Calculated properties

oxygen vacancy with an added chlorine atom near the interface of orthorhombic Hf₀.₅Zr₀.₅O₂(100) deposited on amorphous Al₂O₃, 0.0 Å into the amorphous Al2O3 from interface 1 | HSE06 (remark: one site in one model; a metastable level; this method missed its lab check) | transition level above valence band of orthorhombic Hf0.5Zr0.5O2 (+1/0) 5.22 eV | transition level above valence band of orthorhombic Hf0.5Zr0.5O2 (0/-1) 5.11 eV
H atom in an interstitial position near the boundary between orthorhombic Hf₀.₅Zr₀.₅O₂(100) and amorphous SiO₂, 1.8 Å into the amorphous SiO2 from interface 1, bonded to 1 O at charge +1, bonded to 1 Si at charge -1 | HISS (remark: one site in one model; a metastable level in HSE06; the H stays a proton, with its electrons on the stack's own atoms; the same calculation in HSE06 missed its lab check) | transition level above valence band of orthorhombic Hf0.5Zr0.5O2 (+1/0) 5.74 eV | transition level above valence band of orthorhombic Hf0.5Zr0.5O2 (0/-1) 2.97 eV